[HSE06 (partly with r2SCAN force constants) + Boltzmann transport (3- and 4-phonon and isotope scattering)] beta-Ga2O3, lattice constants b < c < a (remark: not checked against measurements): lattice contribution to the thermal conductivity parallel to a at room temperature = 12.3 W/mK, κph (∥ b, T = 300 K) = 20.0 W/mK, κ_lat normal to the ab plane at room temperature = 16.5 W/mK [measured: thermal conductivity 21 W/(m K) (β)]
[scalar-relativistic Hartree-Fock] an isolated pair of neutral I and Xe atoms, lowest electronic state found, head-on collision, by centre-of-mass energy (remark: not checked against measurements): distance of closest approach at 1000 eV = 0.758 Å, distance of closest approach at 3000 eV = 0.540 Å
[r2SCAN+rVV10//rev-vdW-DF2] Hf2P (Pnnm) (remark: not checked against measurements): heat of formation (from solid Hf and black phosphorus) = -1.12 eV atom⁻¹
[transition-state theory on ωB97M-V//r2SCAN+rVV10] a-Al2O3 slab with 7.2 surface OH per nm², reaction C2H5O* + H2 → EtOH + H* at a full inhibitor layer of ethanol (bound by EtOH + OH* → C2H5O* + H2O; 5.4 per nm²), 1.11 nm² supercell, gas pressure 10 Pa (remark: r2SCAN+rVV10 missed its lab check on layers' densities and losses; one patch of a glass that a learned potential made; the loss may only thin the layer; the reference surface relaxed to a lower form; the slab has a lower form): log10 of net reaction events per site per second at 150 °C, disregarding competing reactions = -18.1, log10 of net reaction events per site per second at 250 °C, disregarding competing reactions = -13.5, log10 of net reaction events per site per second at 350 °C, disregarding competing reactions = -10.8, log10 of net reaction events per site per second at 450 °C, disregarding competing reactions = -9.0
[HSE06 on r2SCAN+rVV10 geometries] layered hexagonal (held flat) GaN with Mg on 16.7% of the cation sites and Ti on 16.7% of the cation sites, stress-free, one quasi-random Ga32Mg8Ti8N48 cell (remark: not checked against measurements): valence band offset relative to the wurtzite phase (anion-aligned) = 0.33 eV, ΔEc relative to wurtzite (anion-aligned) = -0.34 eV
[r2SCAN-D4//PBE0-D3(BJ)] the gas-phase reaction TaMe3 → TaMe2 + Me (remark: a ground state's spin is unsure): bond-breaking enthalpy at 298 K = 298.0 kJ mol⁻¹
[HSE06 hybrid DFT] B19 MoRh (Pmma), r2SCAN structure, axes b < a < c (remark: the lattice has imaginary phonons at 295 K in one or more functionals): ρ₀λ product along a (constant mean free path approximation) = 6.90 ×10⁻¹⁶ Ω m², ρ₀λ product along b (constant mean free path approximation) = 5.21 ×10⁻¹⁶ Ω m², (ρ₀λ)_c, constant mean free path = 7.48 ×10⁻¹⁶ Ω m², ρλ product (constant mean free path, from the direction-averaged conductivity) = 6.38 ×10⁻¹⁶ Ω m²
[LAK with a full core hole on r2SCAN geometries] amorphous 3:1:1 indium-gallium-zinc oxide, O atom (neighbours Ga at 1.84 Å (which has 4 O), In at 2.08 Å (5 O), In at 2.16 Å (6 O)), melt-quench model no. 4, without defects, 1 eV smearing, energy calibration from the experimental ZnO peak position (remark: not checked against measurements; a learned potential made the glass): O K-edge absorption intensity at the top of peak 1 of 2 (as a cross section) = 0.93 Mb, O K-edge absorption cross section at the 2nd of 2 peaks = 0.74 Mb